First-principles data

Crystal; Space group; Case; Functional; Remark; Result
HgMg₃O₄; Cm; -; MACE-MPA-0 (machine-learned potential); -; minimum optical phonon frequency ω_min at the Γ point (imaginary modes negative) 30.90 1/cm
TaFeSe₄; P-6m2; ferromagnetic (0001) planes stacked antiferromagnetically; rVV10; -; atomic volume 21 Å³/atom
Ta₂HfZrSi₂; Amm2; pressure: 6 GPa; DFT-r2SCAN; -; atomic volume 17 Å³/atom
Ga₅PAs₄; R3m; +1% (0001) biaxial strain; SevenNet-l3i5 (machine-learned potential); -; atomic volume 23 Å³/atom
WS₃; P-42₁m; -; DFT-r2SCAN; doubtful: it includes the strain energy of another functional's geometry; formation enthalpy -0.3 eV atom⁻¹
Cd₅CoO₆; P3m1; -; CHGNet 0.3.0 (machine-learned potential); -; minimum optical phonon frequency ω_min at the Γ point (imaginary modes negative) 30.19 1/cm
Rb₃BrI₂; P-3m1; -; WC; -; theoretical energy band gap 3.9 eV
W3GeSi5; Cm; +3.6% biaxial strain in the (001) plane, other dimensions held; DFT-PBEsol; -; "average DOS within approximately ±0.2 eV of the Fermi level 0.175 states/eV per atom; energy relative to the unstrained structure 56.78 meV/atom; ⟨σ∥⟩ (tension positive) 16.96 GPa"
Ni₆CoPt; P4/mmm; -; DFT-r2SCAN; -; total magnetic moment per atom 0.9 Bohr magnetons per atom
B4As3Sb; Cm; -3% biaxial strain in the (001) plane; HSE06@PBE; -; theoretical energy band gap 1.1 eV
Zn₄SSe₂Te; C2/m; -; DFT-PBEsol; -; "ρ 6.371 g/cm^3; mean NN distance 2.554 Å; a 12.57 Å; cell length b 3.709 Å; unit cell dimension c 6.591 Å; ∠(a, c) of the conventional cell 100.7 degrees"
GePb₂C₂; R3m; -; DFT-PBE; -; theoretical energy band gap 0.0 eV